Simulation summary

compound; system; functional; remark; result
amorphous InGaZnO_x (In/Ga/Zn molar ratio 1/4/1); "O atom (bonded to 2 Ga and 1 Zn; 2.88 Å from the defect) at an O vacancy with one H 2.5 Å away (charge +1; as H on metal; the missing O was bonded to 3 Ga; the metals nearest to the vacant site are Ga at 1.8 Å, Ga at 2.2 Å, Ga at 2.3 Å, Zn at 2.8 Å and Ga at 3.1 Å)"; r2SCAN; "such values missed their lab check; a learned potential made the glass"; "¹⁷O quadrupolar coupling constant C_Q 5.58 MHz; ηQ 0.18"
a-GaZnO (Ga:Zn = 5:1); "O atom (bonded to 3 Ga; to 4 Ga without the defect; 3.05 Å from the defect) at an O vacancy (charge +2; the missing O was bonded to 3 Ga; nearest metals Ga at 1.6 Å, Ga at 2.2 Å, Ga at 2.6 Å, Ga at 3.3 Å and Ga at 3.4 Å)"; LAK on r2SCAN geometries; "such values missed their lab check; a learned potential made the glass; includes a lasting rearrangement of the glass; the sign means little, as η is near 1"; ¹⁷O quadrupolar coupling constant C_Q -4.14 MHz
amorphous In-Ga-Zn oxide (In:Ga:Zn = 1:3:6); "O atom (bonded to 1 Ga and 2 Zn; 3.60 Å from the defect) at an O vacancy (charge 0; the missing O was bonded to 1 Ga and 3 Zn; nearest metals Zn at 1.7 Å, Zn at 1.7 Å, Zn at 1.9 Å, Ga at 2.1 Å and Ga at 3.3 Å)"; HSE06 on r2SCAN geometries; "such values missed their lab check; a learned potential made the glass"; ¹⁷O quadrupolar coupling constant C_Q 4.60 MHz
amorphous In2O3; "O atom (bonded to 4 In; 2.75 Å from the defect) at an O vacancy holding two H (charge 0; as two H on metals; the missing O was bonded to 4 In; nearest metals In at 2.1 Å, In at 2.2 Å, In at 2.4 Å, In at 2.9 Å and In at 3.9 Å)"; HSE06 on r2SCAN geometries; "such values missed their lab check; a learned potential made the glass"; ¹⁷O quadrupolar coupling constant C_Q 4.69 MHz
Ga2O3 in the amorphous phase; "O atom (bonded to 3 Ga; 3.52 Å from the defect) at an O vacancy holding two H (charge +2; as one H on metal and a hydroxyl; the missing O was bonded to 3 Ga; nearest metals Ga at 1.9 Å, Ga at 2.3 Å, Ga at 2.5 Å, Ga at 2.7 Å and Ga at 2.9 Å)"; LAK on r2SCAN geometries; "such values missed their lab check; a learned potential made the glass"; ¹⁷O quadrupolar coupling constant C_Q 4.37 MHz
a-InGaO (In:Ga = 1:5); "O atom (bonded to 2 In and 1 Ga; to 1 In and 2 Ga without the defect; 2.95 Å from the defect) at an O vacancy (charge 0; the missing O was bonded to 1 In and 2 Ga; nearest metals Ga at 1.4 Å, In at 2.0 Å, Ga at 2.7 Å, Ga at 2.9 Å and Ga at 3.3 Å)"; r2SCAN; "such values missed their lab check; a learned potential made the glass"; "¹⁷O quadrupolar coupling constant C_Q 3.73 MHz; ηQ 0.69"
amorphous InGaZnO_x (In/Ga/Zn molar ratio 1/3/2); "O atom (bonded to 2 In, 1 Ga and 1 Zn; to 2 In and 1 Ga without the defect; 3.07 Å from the defect) at an O vacancy (charge 0; the missing O was bonded to 1 In, 1 Ga and 2 Zn; nearest metals In at 1.5 Å, Zn at 1.8 Å, Ga at 2.0 Å, Zn at 2.5 Å and Ga at 3.6 Å)"; r2SCAN; "such values missed their lab check; a learned potential made the glass"; "¹⁷O quadrupolar coupling constant C_Q 2.51 MHz; ηQ 0.37"
amorphous InGaZnO_x (In/Ga/Zn molar ratio 2/1/2); O atom (bonded to 2 In and 2 Zn at 1.95 to 2.20 Å), sample 5, generated by quenching, no defect introduced; r2SCAN; "such values missed their lab check; a learned potential made the glass"; "¹⁷O quadrupolar coupling constant C_Q 2.45 MHz; ηQ 0.83"
a-InGaO (In:Ga = 2:1); O atom (bonded to 4 In at 2.11 to 2.52 Å), sample 3, generated by quenching, no defect introduced; HSE06 on r2SCAN geometries; "such values missed their lab check; a learned potential made the glass"; ¹⁷O quadrupolar coupling constant C_Q -3.86 MHz
a-GaZnO (Ga:Zn = 2:1); "O atom (bonded to 2 Ga and 1 Zn; 3.53 Å from the defect) at interstitial H (charge -1; as a hydroxyl; nearest metals Zn at 2.3 Å, Ga at 2.4 Å, Zn at 2.9 Å, Ga at 2.9 Å and Ga at 3.1 Å)"; r2SCAN; "such values missed their lab check; a learned potential made the glass; metals trap two of the electrons; includes a lasting rearrangement of the glass"; "¹⁷O quadrupolar coupling constant C_Q 5.70 MHz; ηQ 0.71"
a-GaZnO (Ga:Zn = 1:5); O atom (bonded to 1 Ga and 2 Zn at 1.88 to 1.95 Å), sample 5, generated by quenching, no defect introduced; HSE06 on r2SCAN geometries; "such values missed their lab check; a learned potential made the glass"; ¹⁷O quadrupolar coupling constant C_Q 4.79 MHz
amorphous In-Ga-Zn oxide (In:Ga:Zn = 2:3:1); "O atom (bonded to 2 Ga and 1 Zn; 3.80 Å from the defect) at an O vacancy (charge 0; the missing O was bonded to 2 Ga and 1 Zn; nearest metals Ga at 0.9 Å, Ga at 2.0 Å, Zn at 2.2 Å, Zn at 2.9 Å and Ga at 3.2 Å)"; HSE06 on r2SCAN geometries; "such values missed their lab check; a learned potential made the glass; includes a lasting rearrangement of the glass"; ¹⁷O quadrupolar coupling constant C_Q 4.43 MHz
amorphous In-Zn oxide (In:Zn = 1:5); "O atom (bonded to 1 In and 3 Zn; to 1 In and 4 Zn without the defect; 2.87 Å from the defect) at an O vacancy holding one H (charge +1; as H on metal; the missing O was bonded to 1 In and 3 Zn; nearest metals Zn at 2.0 Å, Zn at 2.2 Å, In at 2.6 Å, Zn at 2.7 Å and Zn at 3.2 Å)"; LAK on r2SCAN geometries; "such values missed their lab check; a learned potential made the glass"; ¹⁷O quadrupolar coupling constant C_Q -4.08 MHz
amorphous InGaZnO_x (In/Ga/Zn molar ratio 5/1/6); "O atom (bonded to 4 Zn; 2.79 Å from the defect) at an O vacancy holding one H (charge +1; as H on metal; the missing O was bonded to 2 In and 2 Zn; nearest metals In at 1.8 Å, In at 2.1 Å, Zn at 2.4 Å, Zn at 2.7 Å and Zn at 2.9 Å)"; r2SCAN; "such values missed their lab check; a learned potential made the glass; includes a lasting rearrangement of the glass"; "¹⁷O quadrupolar coupling constant C_Q 1.82 MHz; ηQ 0.40"
amorphous Ga-Zn oxide (Ga:Zn = 1:1); "O atom (bonded to 1 Ga and 3 Zn; 3.95 Å from the defect) at interstitial H (charge +1; as a hydroxyl; nearest metals Zn at 2.2 Å, Zn at 2.5 Å, Ga at 2.7 Å, Zn at 2.7 Å and Ga at 2.8 Å)"; LAK on r2SCAN geometries; "such values missed their lab check; a learned potential made the glass; includes a lasting rearrangement of the glass"; ¹⁷O quadrupolar coupling constant C_Q -3.79 MHz
a-InGaO (In:Ga = 1:2); "O atom (bonded to 3 In and 1 Ga; 3.77 Å from the defect) at interstitial H (charge +1; as a hydroxyl; nearest metals Ga at 2.5 Å, Ga at 2.6 Å, Ga at 2.8 Å, Ga at 2.9 Å and In at 3.1 Å)"; r2SCAN; "such values missed their lab check; a learned potential made the glass; includes a lasting rearrangement of the glass"; "¹⁷O quadrupolar coupling constant C_Q -1.37 MHz; ηQ 0.48"